When MgCd4S2Se3 (Imm2) (+3% biaxial strain in the (001) plane, other dimensions held) is calculated with DFT-r2SCAN, the energy relative to the unstrained cell is 16.49 meV/atom and the mean in-plane stress, positive in tension is 3.074 GPa.